DFT results

Ag3Sn2Ge3P6 (211) [I-43m], top layer Ge2P2, then 2 Ag and, on the other side, top layer Ag, then 2 Sn; DFT (r2SCAN); mean surface excess energy per unit area 0.78 J/m^2; tensile surface stress averaged over both faces and all in-plane directions 1.1 N/m